Calculated properties

Ti4CoZn3 (P4/mmm), neutral Co-on-Zn antisite (next to 8 Ti and 6 Zn), 32 atoms/cell / DFT-r2SCAN (remark: doubtful: the cells may be in different spin or electronic states, so their differences needn't come from the stated change) / electronic density of states near the Fermi level (within about 0.4 eV): 0.676 states/eV per atom / net magnetic moment of the simulation cell (spin only): 6.243 μ_B
Sn2Ge2BSi7 (Cm), distant dopant pair / DFT-HSE06 (remark: doubtful: it includes the strain energy of another functional's geometry) / energy of the pair relative to the two isolated defects: -0.186 eV
PtPd2Ni5Ge8 (Pm), Pd-site Li (next to 6 Ge, 2 Ni and 2 Pt), sublattice concentration 1/4 / DFT-HSE06 / electronic density of states near the Fermi level (within about 0.4 eV): 0.235 states/eV per atom
Ga3PAsSb (Pmn21), Sn substituting for Ga (next to 1 As, 2 P and 1 Sb), 1 in 12 / DFT (LDA) (remark: doubtful: it includes the strain energy of another functional's geometry) / ΔE_sub: 1.10 eV
Ba2SrGe6 (Immm) / TM / electronic density of states near the Fermi level (within about 0.4 eV): 0.325 states/eV per atom
CaPdGa2Ge (I4mm) / DFT-r2SCAN / E_form: -0.64 eV/atom
La2Pd5Zn2 (P4/mmm), neutral native Zn interstitial, 36 atoms/cell / DFT-r2SCAN / electronic density of states near the Fermi level (within about 0.4 eV): 0.396 states/eV per atom
Sr2Te5Se (Cmm2) / AM05 / E_form: -0.85 eV/atom
BaAu2SnS4 (I222), S-site O, sublattice concentration 1/16 / DFT-HSE06 / theoretical max. energy gap near EF: 1.784 eV / theoretical occupied-unoccupied gap: 1.784 eV
Ba2Au6Ge3 (P-62m) / DFT-r2SCAN / length of lattice vector a: 7.964 Å / c-axis lattice parameter: 4.657 Å / calculated density: 10.87 g/cm3 / mean nearest-neighbor separation: 2.720 Å / shortest interatomic distance d_min: 2.563 Å
Mn2Fe3Co6Ge (Immm) / DFT-PBEsol / E_form: -0.07 eV/atom
η2-AlCu (C2/m), Al-site Bi (next to 5 Al and 6 Cu), sublattice concentration 1/15 / rev-vdW-DF2 / electronic density of states near the Fermi level (within about 0.4 eV): 0.250 states/eV per atom
La6In2Sb, (10-10) film, about 8 Å thick (on the ordered crystal's own axes), with Al for the outermost In / vdW-DF3-opt2 / electron work function: 3.28 eV
Ta3W3C2N4 (P3m1), neutral N vacancy defect (site 1 of 4), relative to the pure elements, supercell of 48 atoms / DFT-r2SCAN / defect formation enthalpy ΔHf: 4.05 eV
Ca5Sn3H (Fmmm), Ca-site Cd (4-fold site), sublattice concentration 1/20 / DFT-r2SCAN / electronic density of states near the Fermi level (within about 0.4 eV): 0.374 states/eV per atom
V4CrMn (P4/mmm) / MACE-MPA-0 (machine-learned potential) / arithmetic mean of the Voigt and Reuss shear moduli: 89.72 GPa / polycrystalline Young's modulus (Hill): 237.9 GPa / elastic tensor component C11: 403.6 GPa / elastic tensor component C12: 150.6 GPa / elastic tensor component C13: 144.2 GPa / elastic tensor component C33: 368.7 GPa
(11-20) RbIrTe2 surface (R-3m), 10.3 Å thick layer / DFT-HSE06 / E_vac − E_VBM: 3.61 eV
In2B2PAs3 (Cm) / DFT-PBEsol / lowest q = 0 optical phonon frequency ν_opt (minus sign if imaginary): 14.99 cm⁻¹
Co3CuAl4 (P4/mmm) / r2SCAN+SOC / electronic density of states near the Fermi level (within about 0.4 eV): 0.379 states/eV per atom
HfAu5 (Cmmm), (010) surface, 18.1 Å film / HISS / theoretical VBM–CBM gap: 0.00 eV
Ti3Pd4 (I4/mmm) / DFT-PBEsol (remark: doubtful: the cell is unstable against strain in DFT) / elastic tensor component C11: 172.0 GPa / elastic tensor component C12: 187.7 GPa / elastic tensor component C13: 142.5 GPa / elastic tensor component C33: 235.7 GPa / elastic tensor component C44: 81.57 GPa
Co5Ni2, (001) film, about 11 Å thick ({210} on the underlying cubic axes) / HISS (remark: doubtful: the run may have ended in a false, metastable or unconverged electronic or spin state) / electron work function: 4.21 eV
MgYAl, (10-10) film, about 9 Å thick, with La for the outermost Y / mBEEF / electron work function: 3.17 eV
TaSn2PtSe8 (Pm), sheet, 1 layer / rVV10 / electronic density of states near the Fermi level (within about 0.2 eV): 0.219 states/eV per atom